Compound; Symmetry; System; Theory; Remark; Result
GeSi3; P-4m2; H on Ge's site, an ordered alloy; r2SCAN with HSE06 band edges; "a further charge may be stable; this method missed its lab check"; "maximum stable charge state, q_max 0.00 e; lowest charge state that is stable -1 e"
TiNiGe; Pnma; r2SCAN structure, axes b < a < c; r2SCAN + Boltzmann transport with a constant relaxation time; "this method missed its lab check on Hall coefficients for a constant mean free path; so anisotropic that a polycrystal's value can lie far from the mean"; "ordinary R_H (B ∥ a, B → 0, 295 K) -157 ×10⁻¹⁰ m³/C; ordinary R_H (B ∥ b, B → 0, 295 K) 49.1 ×10⁻¹⁰ m³/C; low-field ordinary Hall coefficient R_H at 295 K for B ∥ c 52.9 ×10⁻¹⁰ m³/C; 295 K ordinary Hall coeff. (low field, avg. over directions, − for electrons, + for holes) -18.3 ×10⁻¹⁰ m³/C"
a-InGaZnO (In:Ga:Zn = 5:1:6) with one O atom replaced by Cl; -; charge -1, as a chloride ion, with two electrons trapped near it, with Cl bonded to Zn at 2.34 Å, In at 2.51 Å, In at 2.86 Å; DFT-r2SCAN; "a learned potential made the glass; the ion has left its site, so it's more like an interstitial near a neutral vacancy"; "highest harmonic frequency from a partial Hessian of the defect atoms only 280 1/cm; Bader charge on that Cl atom -0.65 e"
4H-silicon carbide; -; Mg–vacancy defect pair (Mg_Si–V_C), at the h site of C and the k site of Si, spin moment 0 μB in charge state 0 and 1 μB in charge state -1; DD-r2SCAN; such values missed their lab check; "Franck–Condon energy E_FC in final charge state 0, from the ground-state geometry of initial charge state -1 0.49 eV; Huang–Rhys factor on the q = 0 potential energy surface, starting from the q = -1 structure 10; effective phonon frequency ħΩ for charge state 0 in the 0/-1 configuration coordinate diagram 43 meV; Franck–Condon energy E_FC in final charge state -1, from the ground-state geometry of initial charge state 0 0.45 eV; Huang–Rhys factor on the q = -1 potential energy surface, starting from the q = 0 structure 9.5; effective phonon frequency ħΩ for charge state -1 in the 0/-1 configuration coordinate diagram 41 meV"
gaseous SiCl2(PMe3); -; name: dichloro(trimethylphosphine)silicon; ωB97X-D3(BJ); -; "Si(center)–Cl(ligand) distance 2.157 Å; R_Si–P 2.331 Å; ∠Cl–Si–Cl 101 deg; θ(Cl–Si–P) 89 deg"
C in place of one Sc atom 2.6 Å below the Al/Sc-terminated Al3Sc(111) surface; -; C relaxes off the site; BEEF-vdW on rescaled rev-vdW-DF2 geometries; the same calculation in rev-vdW-DF2 missed its lab check on pure metals; "formation energy of substitutional C at the Sc site with respect to CH₄(g) − 2 H₂(g) and Sc(s) 4.35 eV; segregation energy ΔE_seg referenced to a like site 4.9 Å beneath the surface (negative values favour this site) -0.40 eV"
gaseous MoCl(OEt)⁺; -; quartet, cation of: chloro(ethoxo)molybdenum; ωB97X-D3(BJ); -; "net Hirshfeld charge on the Mo atom 0.92 e; net Hirshfeld charge on the Cl atom -0.06 e; sum of Hirshfeld atomic charges over the ethoxo ligand 0.14 e; Mo Hirshfeld spin population 2.90; Cl Hirshfeld spin population 0.08; Hirshfeld spin population ρ_s(OEt) 0.02"
wurtzite Ga₀.₈₇₀B₀.₁₃₀N, 180° domain wall, (101̄0) wall plane; -; IDB* (zigzag) domain wall, one random supercell of 216 sites, no configurational averaging; r2SCAN+rVV10; not checked against measurements; "domain wall formation energy (DWE) 335 mJ/m²; mean ΔE_DW,mig (flat wall, single step) 617 mJ/m²"